Calculated properties

| crystal | symmetry | case | method | result |
|---|---|---|---|---|
| trigonal Se | P3221 | +2.4% (0001) biaxial strain | PBE+D3(BJ) | conduction-band effective mass 0.13 m_0 |
| W2CrN3 (tungsten chromium nitride) | P-6m2 | using the W2MoN3 cell parameters | r2SCAN | net magnetization 0.62 μ_B/atom |